Calculated properties

Task: estimate the r²SCAN+rVV10//rev-vdW-DF2 result for CHCHCCH(O)CH$_{2}$CH$_{2}$CC* + O* → CCHCCH(O)CH$_{2}$CH$_{2}$CC* + OH* on Ir(100) (remark: the same calculation in rev-vdW-DF2 missed its lab check).
Answer: activation barrier from reactants adsorbed at infinite separation 0.85 eV

Task: estimate the HISS result for P on Si's site in Si2N2O (Cmc21) (net spin 0 μB at charge +1 and 1 μB at charge 0) (remark: one charge is never the lowest (negative U); the carrier changes its orbital on the way; such barriers missed their lab check, and real ones can be far lower).
Answer: classical activation energy for hole capture at charge 0, from the CC diagram 1.33 eV

Q: What does rev-vdW-DF2 give for the surface reaction cyclo[CH(O)CHCHCHCHCH](ads) → cyclo[CCHCH(O)CHCHCH](ads) + H(ads) on W(110) (remark: not checked against measurements)?
A: The reaction energy for separately adsorbed reactants and products is -0.52 eV.

Task: estimate the LAK with a full core hole on r²SCAN geometries result for an O atom (neighbours Ga at 1.87 Å (which has 4 O), Zn at 1.94 Å (4 O), Zn at 2.02 Å (4 O), Zn at 2.06 Å (4 O)) in non-crystalline Ga-Zn oxide of metal composition Ga:Zn = 1:2 (pristine structure from quench run 6, 1 eV line broadening, absolute energy scale set by the measured peak of ZnO) (remark: such values missed their lab check; a learned potential made the glass).
Answer: O K-edge absorption onset at a cross section of 0.25 Mb 532.76 eV, centroid energy of the O K-edge absorption spectrum between 528 and 548 eV 538.54 eV, O K-edge XANES peak energy (peak 1 of 2) 535.0 eV and energy of the 2nd of 2 peaks in the O K-edge XANES 538.0 eV

Q: What does HSE06 on r²SCAN geometries give for the metal atom (of those within 4 Å) whose 1s level changes most at an O vacancy (charge +2) in amorphous indium gallium zinc oxide with an atomic ratio of In:Ga:Zn = 1:4:1 (remark: such values missed their lab check, which had only other elements; a learned potential made the glass; some sites include a lasting rearrangement of the glass)?
A: The mean abs(C_Q) of ¹¹⁵In over 5 sites where the atom is In is 301 MHz, the minimum magnitude of the ¹¹⁵In quadrupolar coupling constant C_Q over 5 In sites is 180 MHz, the ¹¹⁵In C_Q magnitude (max. of 5 In sites) is 369 MHz and the SD (1σ) of abs(C_Q) for ¹¹⁵In over 5 In sites is 74 MHz.

Task: estimate the RPBE result for an ordered alloy with Cd substituting for 1 of 16 Mo atoms in Mo (Im$\bar{3}$m, No. 229) (uncharged Mo$_{15}$Cd ordered cell, symmetry Pm-3m, pulled along [100] under uniaxial stress) (remark: not checked against measurements; earlier instabilities weren't tested).
Answer: ideal strength in tension (first peak of the true stress vs. strain curve) 19.9 GPa, critical engineering strain ε$_{c}$ at peak tensile stress 11.7 % and Δσ$_{ideal}$/σ$_{ideal}$(pure host) -27.2 %

Task: estimate the ωB97M-V//r²SCAN+rVV10 result for the reaction Y* + 3 F* + 3 HBr(g) → Y vacancy + YBr3(g) + 3 HF(g) at a top Y atom (originally bonded to 8 F) on (010)-oriented YF$_{3}$ surface (surface unit cell of 1.66 nm²) (remark: r2SCAN+rVV10 missed its lab check on which materials etch).
Answer: overall reaction energy per atom removed 6.65 eV

Q: What does transition-state theory on r²SCAN+rVV10 with PBEsol's prefactor give for an adsorbed Pd monomer at a type-B step (triangular microfacet) on Hf(0001) (remark: this method missed its lab check on barriers; the slab's magnetism may be an artefact; the prefactor is assumed, and may be tenfold off)?
A: The step-edge exchange rate per path for adatom descent at 25 °C is 0.26 s⁻¹, the step-edge exchange rate per path for adatom descent at 100 °C is 100 s⁻¹, the step-edge exchange rate per path for adatom descent at 250 °C is 95000 s⁻¹ and the step-edge exchange rate per path for adatom descent at 400 °C is 4.2e+06 s⁻¹.

Task: estimate the DFT-r2SCAN result for an O atom (neighbours Zn at 1.93 Å (which has 4 O), Zn at 1.98 Å (4 O), Zn at 2.03 Å (4 O), In at 2.25 Å (5 O)) in non-crystalline In-Zn oxide of metal composition In:Zn = 1:3 (pristine structure from quench run 7) (remark: not checked against measurements; a learned potential made the glass).
Answer: initial-state chemical shift of the O 1s binding energy from its mean in the defect-free film 0.51 eV

Task: estimate the ωB97M-V/SMD//B3LYP-D4 result for the second saddle point on the aqueous H$_{2}$O$_{2}$ cleavage path of the In-O bond of InCl$_{2}$(H$_{2}$O)-OIn(OH)$_{2}$(H$_{2}$O) (cluster model of In$_{2}$O$_{3}$) with the H$_{2}$O$_{2}$ O-O bond unbroken (3 further explicit waters, etchant at 1 mol/L, a path on which the metal first binds the new group; at this point: H transfer).
Answer: In(central)–O(leaving) Wiberg index 0.36, partial charge on the central In from IAO population analysis 1.30 e and IAO charge on the leaving O -0.90 e

Q: What does ωB97M-V/SMD//B3LYP-D4 give for Si–N bond cleavage by aqueous HF$_{2}$⁻ in the silicon nitride cluster model Si(NH$_{2}$)$_{2}$(OH)-NHSiH$_{3}$ (+1 explicit H2O, [etchant] = 1 M, associative route) (remark: this method missed its lab check; with so few waters the separated reactants lie too high, so the etchant seems too reactive)?
A: The free energy of adduct intermediate IM3 with respect to the isolated reactants at 25 °C is 42.7 kJ mol⁻¹, the Gibbs free energy of the fourth transition state (Si-N bond cleavage) relative to the separated reactants at 25 °C is 45.6 kJ mol⁻¹ and the ΔG of the product complex vs. separated reactants (25 °C) is -30.5 kJ mol⁻¹.

Q: What does PW6B95-D3(BJ)//ωB97X-D3(BJ) give for the vapor-phase exchange reaction [Rh(hfac)(CO)2] + AlCl3 → RhCl(CO)2 + [Al(hfac)Cl2] (hfac: hexafluoroacetylacetonate) (remark: not checked against measurements)?
A: The 298 K enthalpy of the transition structure for elementary step 1 of 2 on the singlet PES relative to infinitely separated reactants is -74.6 kJ mol⁻¹.